DFT results

At the r2SCAN ΔSCF on HSE06 geometries level, a Si atom (bonded to 1 O at 1.69 Å and 3 Si at 2.35 to 2.45 Å; 1.7 Å from the defect's centre; 2.6 Å into the Si from the interface) at a regular Si-Si bond with added S (charge 0; 1.6 Å into the Si from the interface) in a stack of atomistic model 2 of SiO<sub>2</sub> on the (001) surface of silicon (remark: atoms' shifts narrowly missed their lab check; one small model of the interface; the passivant doesn't stay bonded at the defect; the named bond stays whole, and another breaks; the frozen core made Si's shifts 12% too large in test molecules) shows a Si 2p BE shift vs. the same atom without the defect of 0.00 eV.